Compound, Space group, Case, Method, Remark, Result
Hf4Sc, "I4/m, #87", -, DFT (PBEsol), -, energy of formation 0.07 eV/atom
Y2CN2O2, P63/mmc, -, hybrid DFT (HSE06), -, calculated band gap 5.20 eV
Sc2Se2Te, Immm, at 4 GPa, AK13, -, calculated smallest direct gap 1.630 eV
AsCaP3Pd2, "Imm2, #44", -, DFT (r2SCAN), doubtful: the cell and its end members may not have kept one structure, energy of mixing from CaPd2P4 and CaPd2As4 in the I4/mmm structure 16.87 meV/atom
Al2CoTi, "P4/mmm, #123", -, EAM (force field), -, lowest optical phonon at the zone centre (negative if imaginary) 153.1 cm⁻¹
Rh2Al2Sn, P-3m1, -, hybrid DFT (HSE06), -, density of states within about 0.2 eV of the Fermi level 0.336 states/eV per atom; shear modulus (Hill average) 66.13 GPa; Young's modulus (Hill average) 174.4 GPa; elastic constant C11 262.5 GPa; elastic constant C12 112.3 GPa; elastic constant C13 107.6 GPa
Ag3AuSe2, "R32, #155", -, DFT (PBEsol), -, mean electron mass 0.34 m_e
ordered Mg0.25Zn0.25Cd0.5Se, "Cm, #8", -, DFT (PBEsol), -, bulk modulus 53 GPa
AlSnTe3, "P-31m, #162", -, r²SCAN+rVV10, without LO-TO splitting, top optical phonon 277 cm-1
H6Mg2Sr, "P4/mmm, #123", -, DFT (PBEsol), -, bulk modulus 43 GPa
As2Y3, "R-3m, #166", -, HSE12s, -, volume 28.0 Å³/atom
O8PbSiSn2, "Imm2, #44", on the lattice of Sn2GeSiO8, hybrid DFT (HSE06), -, calculated band gap 3.32 eV
ordered Cd0.25Zn0.75Se0.25Te0.75, "R3m, #160", -, HISS, -, mean electron mass 0.13 m_e
SrGeS2, R-3m, -, PET-OMat-S (machine-learned potential), -, shear modulus (Hill average) 33.77 GPa; Young's modulus (Hill average) 84.03 GPa; elastic constant C11 93.76 GPa; elastic constant C12 27.90 GPa; elastic constant C13 39.60 GPa; elastic constant C33 91.91 GPa
AgBr6Fr2Lu, "Fm-3m, #225", -0.75% uniaxial strain along [110], B1WC, -, calculated smallest direct gap 4.430 eV
CaCoH6K, "F-43m, #216", -, evGW0@r²SCAN, -, calculated band gap 3.99 eV
MgCd2ZnTe4, Pmm2, -, HSE12, -, volume 33.1 Å³/atom
AgBi3S6, P-1, -1.6% uniaxial strain along [010], DFT (r2SCAN), -, lowest optical phonon at the zone centre (negative if imaginary) 31.36 cm⁻¹
ordered FrKBr0.5Cl1.5, "Pm, #6", -, hybrid DFT (HSE06), doubtful, hole mass (harmonic mean over directions) 3.669 m_e
KSe2Sm, "R-3m, #166", at 1.5 GPa, PBEsol+SOC, -, net moment 1.24 μB/atom
AuLaPd2, "R-3m, #166", -, DFT (r2SCAN), -, "density of states within about 0.2 eV of the Fermi level 0.392 states/eV per atom; mean Fermi velocity 6.681 10⁵ m/s; Drude plasma energy (mean over directions) 4.915 eV; Drude plasma energy (in the basal plane) 5.505 eV; Drude plasma energy (along c) 3.445 eV; resistivity times mean free path, ρλ (mean over directions) 14.90 10⁻¹⁶ Ω m²"
Au3BiKNa2Sb, "R3m, #160", -, DFT (r2SCAN), -, lowest optical phonon at the zone centre (negative if imaginary) 33.09 cm⁻¹
kesterite-type Cu2GeTe4Zn, -, -, DFT (PBEsol), -, volume 26.6 Å³/atom
Al2O6SrTi, "R-3, #148", -, DD-r²SCANH, -, calculated smallest direct gap 6.803 eV